Computed values

[DFT (PBEsol)] AgPd2AuO4 (P2/m), nitrogen-on-oxygen substitution (N(O)) (3-fold site), 1/12 substitution (remark: doubtful: it relaxed to a cell whose proportions differ from the given one's by over 8%): ΔE_sub = 2.59 eV
[AM05] K2O6ICl (Pm): calculated VBM–CBM gap = 3.80 eV
[HSE06 hybrid DFT] CsNaHgTe2(1 0 0) (I-4m2), 11.9 Å thick: calculated VBM–CBM gap = 1.28 eV
[r2SCAN meta-GGA] Sc4Pd2AgIn (R-3m), neutral Sc-on-In antisite, 32-atom cell (remark: doubtful: the average over energy may be far from the value at the Fermi level itself, and can even change the other way): mean density of states in a window of roughly ±0.4 eV centred on EF = 0.797 states/eV per atom
[r²SCAN+SOC] La3Pt2Si4(1 1 0) (C2/m), 7.8 Å thick: specific surface energy = 1.30 J/m²
[DFT-LDA] Cr3Si-type Ti3Pt, zinc-on-platinum substitution (Zn(Pt)), 1/8 substitution (remark: doubtful: it includes the strain energy of another functional's geometry): ΔE_sub = 2.05 eV
[HSE06 hybrid DFT] Y2Pd4ZnSi3 (P-4m2), Au substituting for Zn, 1 in 4: mean density of states in a window of roughly ±0.4 eV centred on EF = 0.434 states/eV per atom
[r2SCAN meta-GGA] Ga5Al3P2As6 (Pm), neutral P-on-Al antisite (site 3 of 3), 32-atom cell: average outward displacement of the defect's nearest neighbors = 0.013 angstrom, maximum atomic displacement in the host lattice = 0.079 angstrom